First-principles data

transition-state theory on rev-vdW-DF2//r²SCAN+rVV10 run on methylated amorphous SiO2 (a model of SiOCH), with 2.8 Si-CH3 and 1.4 OH per nm², tricarbonyl(trimethylenemethane)ruthenium adsorbed on a full inhibitor layer of bis(dimethylamino)dimethylsilane (bound by SiMe2(NMe2)2 + H* → SiC4H12N* + C2H7N; 0.7 per nm²), 1.45 nm² cell, gas at 10 Pa (remark: not checked against measurements; one patch of a glass that a learned potential made; the slab may have a lower form; with estimated vibrations) finished: log10 of the equilibrium fractional coverage by the intact molecule at 250 °C, ignoring reactions = -9.3